| Crystal | Symmetry | System | Functional | Remark | Result |
|---|---|---|---|---|---|
| regular Zn atom (as a self-trapping site) near the interface of amorphous Al2O3 on amorphous InGaZn4O7 | - | 0.4 Å into the amorphous InGaZn4O7 from interface 2, at a site bonded to 4 O, Fermi level at the VBM of amorphous InGaZn4O7 | HISS | one site in one model; not checked against measurements | formation energy relative to the as-built neutral site at charge 0 0.00 eV |
| hexagonal tantalum mononitride | P-6m2, #187 | freestanding 1.3-nm-thick (0001)-oriented thin film, 9-atomic-layer slab, Ta termination on both surfaces, ordered H overlayer adsorbed on the upper one at a coverage of 6.7 atoms/nm², 300 K, current ∥ [11-20] | RPBE on rescaled r2SCAN geometries | not checked against measurements; a slightly lower magnetic state may exist | conductance per unit width in the ballistic limit 4.96 G₀/nm; ballistic conductance per unit area 0.294 ×10¹⁵ S/m²; ballistic G/A as a fraction of the bulk value 7.10; σ/σ_bulk (same constant τ) 5.83 |
| cubic aluminum | Fm-3m, #225 | randomly distributed substitutional Ru on Al sites, 12.0 defects per 100 lattice sites | GGA-PBEsol | - | electronic density of states at the Fermi energy, N(EF) 0.37 states/(eV atom) |
| C dangling bond (backed by three Si, a C adatom over a second-layer C) with added F near the interface of SiO2 on the polar faces of 4H-SiC (model 2) | - | 0.4 Å deep in amorphous SiO2 measured from interface 1, SiO2 on the (0001) Si face of 4H-SiC | HSE06 hybrid DFT | one site in one model; the site was built around H, so may be tight; a lower structure may be missing; not checked against measurements | passivation reaction energy referenced to F2 molecules, with the Fermi level at midgap of 4H-SiC (negative = exothermic) -3.04 eV; passivation ΔE (exothermic negative) for reaction with HF giving off 1/2 H2, Fermi level at gap center of 4H-SiC -0.14 eV |